First-principles data

At the DFT-LDA level, Y2ScAlN4 (C2/m) (+1% [010] uniaxial strain) shows a strain energy of 1.056 meV atom⁻¹ and a σ_uniaxial (tensile > 0) of 2.860 GPa.